Calculated properties

Q: What does ωB97M-V/SMD//B3LYP-D4 give for TS1 of aqueous Si-Sn oxidation by H2O2 in the SiGeSn cluster model SiH2(OH)-SnH3 (3 further explicit waters, etchant at 1 mol/L, multistep oxidation; at this point: Si-O forms and 2 H transfers)?
A: The Wiberg bond order between the central Si and the leaving Sn is 0.85, the IAO atomic charge at the Si centre is 0.85 e, the IAO charge on the leaving Sn is 0.36 e and the Wiberg index of the developing Si···O bond is 0.44.